Calculated properties

* Zr3TaNb2N6 (#156), tungsten on the niobium site (WNb) (site 2 of 2), 1-in-8 replacement: r2SCAN density of states N(E) averaged over approximately E_F ± 0.4 eV 0.313 states/eV per atom
* Ag2SbTe2Se (#8), neutral selenium-on-silver antisite defect (SeAg), 36-atom simulation cell, with respect to the elemental phases: PBEsol ΔE_f 0.32 eV
* Co7Cu2Ag (#38): PBEsol cell volume per atom 11.2 A^3/atom
* La3RhPt2In3 (10-10) surface (#189), film thickness 13.3 Å: r2SCAN surface energy 1.14 J/m2
* ordered Sb2Se0.5Te2.5 (#44), neutral selenium-on-tellurium antisite defect (SeTe) (site 4 of 5), 30-atom simulation cell: r2SCAN average outward relaxation of the first-neighbor shell around the defect -0.044 angstrom, largest host-atom relaxation distance 0.310 angstrom
* Mg2AgGaSe4 (#121): HSE06 E_f -1.00 eV per atom
* HfC2 (#65): mBEEF calculated band gap 0.00 eV
* YCu2As2 (#164): r2SCAN-L density of states N(E) averaged over approximately E_F ± 0.2 eV 0.476 states/eV per atom